Calculated properties

formula; symmetry; functional; result
rock salt PbTe; -; r2SCAN; "band edge's slope at 300 K (conduction edge at a fixed lattice) -0.11 meV/K; band edge's zero point shift (conduction edge at a fixed lattice) -13 meV; band edge's shift at 300 K (conduction edge at a fixed lattice) -40 meV"
zinc-blende GaN; F-43m; r2SCAN; "band edge's slope at 300 K (conduction edge at a fixed lattice) -0.15 meV/K; band edge's zero point shift (conduction edge at a fixed lattice) -79 meV; band edge's shift at 300 K (conduction edge at a fixed lattice) -104 meV"
tetragonal BaO2; I4/mmm; r2SCAN; "band edge's slope at 300 K (valence edge at a fixed lattice) 0.29 meV/K; band edge's zero point shift (valence edge at a fixed lattice) 298 meV; band edge's shift at 300 K (valence edge at a fixed lattice) 338 meV"